We ran r2SCAN+U+rVV10 on Tl₂WOCl₅ (I4mm) and found that its V_zz(Tl) is 5.18 ×10²¹ V/m², its η of the EFG at Tl is 0.13, its V_zz(W) is -13.7 ×10²¹ V/m², its η of the EFG at W is 0.00, its V_zz(O) is -5.82 ×10²¹ V/m² and its η of the EFG at O is 0.00.
When NiTeS2 (R-3m) is calculated with r2SCAN, the V_zz(Ni) is 0.74 ×10²¹ V/m², the η of the EFG at Ni is 0.28, the modulus of the nickel nuclear quadrupole coupling e²Qq/h is 2.91 MHz, the position of the highest-frequency peak in the nickel NQR spectrum is 1.47 MHz, the V_zz(Te) is 49.4 ×10²¹ V/m² and the η of the EFG at Te is 0.01.
When KLuAgTe₃ (P2₁/m) is calculated with r2SCAN+rVV10, the V_zz(Lu) is -7.14 ×10²¹ V/m², the η of the EFG at Lu is 0.75, the modulus of the lutetium nuclear quadrupole coupling e²Qq/h is 602 MHz and the position of the highest-frequency peak in the lutetium NQR spectrum is 121 MHz.
We ran r2SCAN on Y₁₂Cu₅Sn (Immm) and found that its V_zz(Sn) is 5.02 ×10²¹ V/m² and its η of the EFG at Sn is 0.74.
When Rb₂CrTiS₄ (Fddd) is calculated with r2SCAN+rVV10, the V_zz(S) is 3.47 ×10²¹ V/m², the η of the EFG at S is 0.02, the modulus of the sulfur nuclear quadrupole coupling e²Qq/h is 5.83 MHz and the position of the highest-frequency peak in the sulfur NQR spectrum is 2.92 MHz.
We ran r2SCAN on CaY₂Cu₂Al₇ (R3̄m) and found that its V_zz(Cu) is -0.77 ×10²¹ V/m², its η of the EFG at Cu is 0.00, its modulus of the copper nuclear quadrupole coupling e²Qq/h is 4.12 MHz and its position of the highest-frequency peak in the copper NQR spectrum is 2.06 MHz.
We ran r2SCAN+rVV10 on C₁₇H₁₂FN₃OS₂ (P1̄) and found that its V_zz(O) is -14.1 ×10²¹ V/m², its η of the EFG at O is 0.15, its modulus of the oxygen nuclear quadrupole coupling e²Qq/h is 8.75 MHz, its position of the highest-frequency peak in the oxygen NQR spectrum is 2.61 MHz, its V_zz(F) is 27.1 ×10²¹ V/m² and its η of the EFG at F is 0.19.
We ran r2SCAN+rVV10 on CsK(OH)I (P21/m) and found that its V_zz(H) is 4.55 ×10²¹ V/m², its η of the EFG at H is 0.00, its modulus of the hydrogen nuclear quadrupole coupling e²Qq/h is 0.314 MHz, its position of the highest-frequency peak in the hydrogen NQR spectrum is 0.236 MHz, its V_zz(I) is -5.56 ×10²¹ V/m² and its η of the EFG at I is 0.10.
We ran r2SCAN+rVV10 on C12H24Br2CaN6O7 (C2) and found that its V_zz(Ca) is -1.49 ×10²¹ V/m², its η of the EFG at Ca is 0.11, its modulus of the calcium nuclear quadrupole coupling e²Qq/h is 1.47 MHz, its position of the highest-frequency peak in the calcium NQR spectrum is 0.315 MHz, its V_zz(Br) is 4.98 ×10²¹ V/m² and its η of the EFG at Br is 0.84.
We ran r2SCAN on CaPd₄In₆ (I4̄2m) and found that its V_zz(Ca) is 2.40 ×10²¹ V/m², its η of the EFG at Ca is 0.00, its modulus of the calcium nuclear quadrupole coupling e²Qq/h is 2.37 MHz, its position of the highest-frequency peak in the calcium NQR spectrum is 0.507 MHz, its V_zz(Pd) is 4.50 ×10²¹ V/m² and its η of the EFG at Pd is 0.72.
When FrTlF₃ (Fm3̄m) is calculated with r2SCAN, the V_zz(Fr) is 0.00 ×10²¹ V/m², the V_zz(F) is 9.60 ×10²¹ V/m² and the η of the EFG at F is 0.00.
When K2CdHfTe4 (P2/m) is calculated with r2SCAN+rVV10, the V_zz(Cd) is 8.45 ×10²¹ V/m², the η of the EFG at Cd is 0.03, the V_zz(Hf) is -6.04 ×10²¹ V/m², the η of the EFG at Hf is 0.38, the modulus of the hafnium nuclear quadrupole coupling e²Qq/h is 492 MHz and the position of the highest-frequency peak in the hafnium NQR spectrum is 104 MHz.
We ran r2SCAN+rVV10 on La₈Bi₅Se (I4̄) and found that its V_zz(Se) is 7.50 ×10²¹ V/m² and its η of the EFG at Se is 0.00.
When MgCo₈ (I4/mmm) is calculated with r2SCAN, the V_zz(Mg) is -0.14 ×10²¹ V/m², the η of the EFG at Mg is 0.00, the modulus of the magnesium nuclear quadrupole coupling e²Qq/h is 0.680 MHz and the position of the highest-frequency peak in the magnesium NQR spectrum is 0.204 MHz.
We ran r2SCAN on Zr₃CuS (Cmcm) and found that its V_zz(Cu) is -3.75 ×10²¹ V/m², its η of the EFG at Cu is 0.17, its modulus of the copper nuclear quadrupole coupling e²Qq/h is 19.9 MHz, its position of the highest-frequency peak in the copper NQR spectrum is 10.0 MHz, its V_zz(S) is -0.89 ×10²¹ V/m² and its η of the EFG at S is 0.48.
We ran r2SCAN on Sc8Ru2Au (Imm2) and found that its V_zz(Ru) is 10.6 ×10²¹ V/m², its η of the EFG at Ru is 0.16, its modulus of the ruthenium nuclear quadrupole coupling e²Qq/h is 118 MHz and its position of the highest-frequency peak in the ruthenium NQR spectrum is 35.3 MHz.
We ran r2SCAN+rVV10 on Cs2EuSnCl6 (Fm-3m) and found that its V_zz(Cs) is 0.00 ×10²¹ V/m², its V_zz(Eu) is 0.00 ×10²¹ V/m², its V_zz(Sn) is 0.00 ×10²¹ V/m², its V_zz(Cl) is 4.93 ×10²¹ V/m², its η of the EFG at Cl is 0.00 and its modulus of the chlorine nuclear quadrupole coupling e²Qq/h is 9.75 MHz.
We ran r2SCAN+rVV10 on FrAlPo2 (C2/c) and found that its V_zz(Fr) is 8.44 ×10²¹ V/m², its η of the EFG at Fr is 0.78, its V_zz(Al) is 0.36 ×10²¹ V/m², its η of the EFG at Al is 0.59, its modulus of the aluminum nuclear quadrupole coupling e²Qq/h is 1.28 MHz and its position of the highest-frequency peak in the aluminum NQR spectrum is 0.361 MHz.
We ran r2SCAN on VRuPd (Cmc21) and found that its V_zz(V) is 1.39 ×10²¹ V/m², its η of the EFG at V is 0.04, its modulus of the vanadium nuclear quadrupole coupling e²Qq/h is 1.75 MHz, its position of the highest-frequency peak in the vanadium NQR spectrum is 0.375 MHz, its V_zz(Ru) is -1.18 ×10²¹ V/m² and its η of the EFG at Ru is 0.04.
When delafossite copper indium oxide (R3̄m) is calculated with r2SCAN, the V_zz(Cu) is -8.62 ×10²¹ V/m², the η of the EFG at Cu is 0.00, the modulus of the copper nuclear quadrupole coupling e²Qq/h is 45.9 MHz, the position of the highest-frequency peak in the copper NQR spectrum is 22.9 MHz, the V_zz(In) is 7.78 ×10²¹ V/m² and the η of the EFG at In is 0.00.
We ran r2SCAN on LaMg15 (P-6m2) and found that its V_zz(La) is 4.75 ×10²¹ V/m², its η of the EFG at La is 0.00, its modulus of the lanthanum nuclear quadrupole coupling e²Qq/h is 23.7 MHz and its position of the highest-frequency peak in the lanthanum NQR spectrum is 5.07 MHz.
We ran r2SCAN+rVV10 on LaPoBr (Pnma) and found that its V_zz(La) is 1.28 ×10²¹ V/m², its η of the EFG at La is 0.15, its modulus of the lanthanum nuclear quadrupole coupling e²Qq/h is 6.39 MHz, its position of the highest-frequency peak in the lanthanum NQR spectrum is 1.37 MHz, its V_zz(Po) is -16.6 ×10²¹ V/m² and its η of the EFG at Po is 0.16.
When wolframite indium tantalate (P2/c) is calculated with r2SCAN, the V_zz(In) is 3.66 ×10²¹ V/m², the η of the EFG at In is 0.44, the modulus of the indium nuclear quadrupole coupling e²Qq/h is 68.3 MHz, the position of the highest-frequency peak in the indium NQR spectrum is 11.2 MHz, the V_zz(Ta) is 11.1 ×10²¹ V/m² and the η of the EFG at Ta is 0.68.
When Ca2Pd3AgGe4 (P-4m2) is calculated with r2SCAN, the V_zz(Ca) is 0.84 ×10²¹ V/m², the η of the EFG at Ca is 0.29, the modulus of the calcium nuclear quadrupole coupling e²Qq/h is 0.831 MHz, the position of the highest-frequency peak in the calcium NQR spectrum is 0.177 MHz, the V_zz(Ag) is 3.11 ×10²¹ V/m² and the η of the EFG at Ag is 0.00.